Simulation summary

Compound  Case  Theory  Remark  Result
aqueous conversion of [In(C2O4)(H2O)4]⁺ (octahedral, singlet, ligand bound by 2 carboxyl O) to [In(C2O4)(H2O)5]⁺ (capped trigonal prismatic, singlet, ligand bound by 2 carboxyl O)  balanced by liquid water; ligand, in any protonation state: oxalate  r²SCAN-D4/SMD//B3LYP-D4 with no outer waters  not checked against measurements  standard ΔG at 25 °C 6.4 kJ/mol
the gas-phase reaction Ru(CH3)Cp(CO)2 → Ru(CH3)(CO)2 + Cp  -  ωB97M(2)//PBE0-D3(BJ)  not checked against measurements; far from the other functionals  reaction enthalpy Δ_rH at T = 298 K 466.7 kJ/mol